First-principles data

ScTiFe2Re2 (Imm2) / PBEsol (remark: doubtful: the cell and its end members may not have kept one structure) / alloy formation enthalpy from the F-43m parent compounds ScTiFe4 and ScTiRe4 26.34 meV per atom